[r²SCAN] Ba6Ru2CoO12 in Cm, monoclinic: largest spin moment on one atom = 2.660 μB